Simulation summary

* amorphous In-Ga-O with In:Ga = 1:1, O atom (bonded to 1 In and 3 Ga at 1.88 to 2.25 Å), defect-free, melt-quenched sample 6: LAK on r2SCAN geometries (remark: such values missed their lab check; a learned potential made the glass) quadrupole coupling C_Q of ¹⁷O 2.72 MHz